Simulation summary

Within AM05, SrLa2S2F4 (space group I4/mmm) (+1% (001) biaxial strain, out-of-plane dimension fixed) is found to have a total energy per atom referenced to zero strain of 1.758 meV/atom and an average of the two in-plane principal stresses (tension taken as positive) of 1.950 GPa.
Within vdW-DF2, LiAuH2 (space group R-3m) (under uniaxial strain of -3% in the [11-20] direction, other dimensions fixed) is found to have a total energy per atom referenced to zero strain of 2.027 meV/atom and an axial stress under uniaxial loading (tensile positive) of -1.466 GPa.
Within r²SCAN, orthorhombic KNbO3 (under biaxial strain of -0.8% in the (010) plane) is found to have a total energy per atom referenced to zero strain of 1.794 meV/atom and an average of the two in-plane principal stresses (tension taken as positive) of -2.819 GPa.
Within LAK, 3C-SiC (under biaxial strain of +4.5% in the (111) plane) is found to have a total energy per atom referenced to zero strain of 71.40 meV/atom and an average of the two in-plane principal stresses (tension taken as positive) of 22.49 GPa.
YSc2In2N5 (space group R-3m) (under biaxial strain of -1.5% in the (0001) plane) was studied in PET-OMAD-S+D3(BJ) (machine-learned potential), where its total energy per atom referenced to zero strain equals 7.213 meV/atom and its average of the two in-plane principal stresses (tension taken as positive) equals -6.575 GPa.
Within mBEEF, rhombohedral Al4C3 (space group R-3m) (+1.12% shear strain between [1-100] and [0001]) is found to have a total energy per atom referenced to zero strain of 0.535 meV/atom and a shear stress of 1.341 GPa.
Within GGA-PBEsol, Mg2GaPN4 (space group Pmn21) (under biaxial strain of -0.8% in the (001) plane) is found to have a total energy per atom referenced to zero strain of 1.556 meV/atom and an average of the two in-plane principal stresses (tension taken as positive) of -2.866 GPa.
Within r²SCAN, In3Al2P3Sb2 (space group R3m) (+0.75% shear strain between [11-20] and [0001]) is found to have a total energy per atom referenced to zero strain of 0.129 meV/atom and a shear stress of 0.205 GPa.
ordered Cs0.5K0.25Rb0.25CaSb (space group I4mm) (uniaxial [100] strain of -0.5%) was studied in MACE-MPA-0 (machine-learned potential), where its total energy per atom referenced to zero strain equals 0.103 meV/atom and its axial stress under uniaxial loading (tensile positive) equals -0.161 GPa.
Within N12, Ti3TaNb2W3Al3 (space group Imm2) (under biaxial strain of +2% in the (001) plane) is found to have a total energy per atom referenced to zero strain of 8.453 meV/atom and an average of the two in-plane principal stresses (tension taken as positive) of 4.801 GPa.
MgZn2S2Se (space group I-4m2) (sheared by +1.5% between the [110] and [001] axes) was studied in DFT-LDA, where its total energy per atom referenced to zero strain equals 0.477 meV/atom and its shear stress equals 0.496 GPa.
Within DFT-LDA, GeZr2S3Se3 (space group P3m1) (+1.5% biaxial strain in the (10-10) plane, other dimensions held) is found to have a total energy per atom referenced to zero strain of 2.845 meV/atom and an average of the two in-plane principal stresses (tension taken as positive) of 1.357 GPa.
Ba3OS2 (space group P-3m1) (uniaxial [1-100] strain of +2.4%) was studied in DFT-LDA, where its total energy per atom referenced to zero strain equals 2.240 meV/atom and its axial stress under uniaxial loading (tensile positive) equals 1.156 GPa.
BiO2 (space group C2/c) (uniaxial [100] strain of -0.8%) was studied in r²SCAN, where its total energy per atom referenced to zero strain equals 0.464 meV/atom and its axial stress under uniaxial loading (tensile positive) equals -1.281 GPa.
CrB-type YGe (sheared by +1.2% between the [010] and [100] axes) was studied in SevenNet-0 (machine-learned potential), where its total energy per atom referenced to zero strain equals 0.267 meV/atom and its shear stress equals 0.316 GPa.
ordered CsPbICl1.5Br0.5 (space group Amm2) (sheared by +1.8% between the [100] and [001] axes) was studied in PET-OMat-S (machine-learned potential), where its total energy per atom referenced to zero strain equals 0.185 meV/atom and its shear stress equals 0.081 GPa.
Within DFT-LDA, ordered In0.8Ga0.2P (space group I-4) (under uniaxial strain of -4.5% in the [100] direction, other dimensions fixed) is found to have a total energy per atom referenced to zero strain of 18.13 meV/atom and an axial stress under uniaxial loading (tensile positive) of -5.554 GPa.
Within MACE-MPA-0 (machine-learned potential), Si5C3 (space group R3m) (uniaxial [0001] strain of +1%) is found to have a total energy per atom referenced to zero strain of 0.659 meV/atom and an axial stress under uniaxial loading (tensile positive) of 1.678 GPa.
CdHg5Te6 (space group P3m1) (uniaxial [0001] strain of +0.8%) was studied in HSE, where its total energy per atom referenced to zero strain equals 0.377 meV/atom and its axial stress under uniaxial loading (tensile positive) equals 0.430 GPa.
Within r2SCAN+rVV10, Ag2ZnPbS4 (space group I-4) (under biaxial strain of -1% in the (001) plane) is found to have a total energy per atom referenced to zero strain of 0.654 meV/atom and an average of the two in-plane principal stresses (tension taken as positive) of -0.453 GPa.
Within GGA-PBEsol, RbNaZnS2 (space group C2/c) (sheared by +1.8% between the [010] and [100] axes) is found to have a total energy per atom referenced to zero strain of 0.338 meV/atom and a shear stress of 0.240 GPa.
Within r²SCAN, tetragonal SrWO4 (uniaxial [110] strain of +0.8%) is found to have a total energy per atom referenced to zero strain of 0.292 meV/atom and an axial stress under uniaxial loading (tensile positive) of 0.796 GPa.
Within SCAN, 4H-Ge (space group P63/mmc) (+1.2% biaxial strain in the (11-20) plane) is found to have a total energy per atom referenced to zero strain of 2.953 meV/atom and an average of the two in-plane principal stresses (tension taken as positive) of 1.809 GPa.
Within r²SCAN, chalcopyrite AgInS2 (space group I-42d) (-4.5% biaxial strain in the (001) plane, other dimensions held) is found to have a total energy per atom referenced to zero strain of 44.22 meV/atom and an average of the two in-plane principal stresses (tension taken as positive) of -7.026 GPa.